With rev-vdW-DF2, we obtain for a bilayer of GaSe-type GaInTe2 (Te-Ga-In-Te from the bottom) on GaSe-type GaInTe2 (Te-In-Ga-Te from the bottom) midway between AbbA BaaB and AbbA CbbC stacking (sites lettered from the bottom, anions in capitals) (remark: not checked against measurements; sensitive to the choice of valence shells) an energy relative to AbbA BaaB stacking of 17.46 meV per unit cell and an interlayer spacing between the facing atomic planes of 3.489 Å.